Calculated properties

| crystal | system | functional | remark | result |
|---|---|---|---|---|
| gaseous VMe⁻ | quartet, anion of: methylvanadium | ωB97X-D3(BJ) | - | V-C internuclear distance 2.149 angstrom |
| gaseous VMe | name: methylvanadium | ωB97X-D3(BJ) | - | V-C internuclear distance 2.095 angstrom |
| gaseous [VMe4]2 | - | PBE0-D3(BJ) | a ground state's spin is unsure | r(V-C) between the central atom and the ligand 2.006 angstrom; partial charge on the central V from IAO population analysis 1.33 e; atoms-in-molecules (AIM) charge of the central V atom 1.74 e; separation of the two central atoms 4.957 angstrom |
| gaseous VPh4 | - | PBE0-D3(BJ) | - | r(V-C) between the central atom and the ligand 2.004 angstrom; partial charge on the central V from IAO population analysis 1.23 e; atoms-in-molecules (AIM) charge of the central V atom 1.74 e |